With HSE06, we obtain for substitutional Cl at the O site in low-density amorphous InGaZnO4 (ρ = 5.53 g/cm³) (remark: a learned potential made the glass; not checked against measurements; some of its traps are shallow in r2SCAN, and may ionise in a larger cell) a standard deviation over sites of the transition level (+1/-1) of 0.11 eV.

Calculations on silver diffusing interstitially in Si (path: the lowest for long-range travel, charge +1) with HSE06 yield a migration barrier of 0.41 eV.

Calculations on P on In's site in bixbyite In2O3 in Ia-3 (charge +2, on the In site with 6 O at 2.13 to 2.23 Å) with r²SCAN yield a Bader charge of O (mean over 4 atoms 1.6 Å from the defect's centre) of -1.49 e, a Bader charge of O (mean over 2 atoms 2.8 Å from the defect's centre) of -1.25 e, a Bader charge of In (mean over 2 atoms 3.4 Å from the defect's centre) of 1.94 e, a Bader charge of In (mean over 2 atoms 3.5 Å from the defect's centre) of 1.94 e, a Bader charge of In (mean over 2 atoms 3.6 Å from the defect's centre) of 1.94 e and a Bader charge of In (mean over 3 atoms 3.7 Å from the defect's centre) of 1.92 e.

With r²SCAN, we obtain for Mo substituting for Al at the Σ5 (310)[001] symmetric tilt grain boundary in CsCl-type RhAl (substituting for Al 1.9 Å from the boundary plane, one solute atom per 0.84 nm²) (remark: not checked against measurements) a segregation energy from a substitutional site in bulk RhAl (negative if bound) of -0.84 eV.

Calculations on the aqueous equilibrium [MoO3(OH)]⁻ + C2H2O4 ⇌ [MoO2(C2O4)(OH)(H2O)]⁻ (ligand, in any protonation state: oxalate) with LC-ωPBE-D3(BJ)/SMD//B3LYP-D4 with no outer waters (remark: not checked against measurements, and ωB97M-V/SMD's mean absolute error on binding constants is 8.1 log units) yield a log10 of the equilibrium constant at 25 °C of 7.3.

With r2SCAN+rVV10//rev-vdW-DF2, we obtain for loss of one Br atom from adsorbed SiHBr to the surface, forming SiH* and Br*, on Si-terminated NbSi2(10-12) (remark: the same calculation in rev-vdW-DF2 missed its lab check; an earlier saddle may be higher) an activation barrier from the adsorbed reactant of 0.43 eV.

Calculations on a gallium–carbon defect pair (Ga_{Al}–C_{O}) in alpha-Al2O3 in R-3c, rhombohedral (charge -2, C1 symmetry, atom: the defect's C, with 1 Ga and 4 Al as neighbours) with r²SCAN (remark: the structure may be metastable in r2SCAN) yield a single-atom (Einstein) wavenumber (stiffest axis, with all other atoms held) of 946 cm-1, a single-atom (Einstein) wavenumber (middle axis, with all other atoms held) of 838 cm-1 and a single-atom (Einstein) wavenumber (softest axis, with all other atoms held) of 730 cm-1.

With optB88-vdW//rev-vdW-DF2, we obtain for loss of one H atom from adsorbed CH3NCH2 to the surface, forming CH3NCH* and H*, on Al-terminated RuAl(100) (remark: not checked against measurements) a reaction energy (each species adsorbed separately) of 0.08 eV.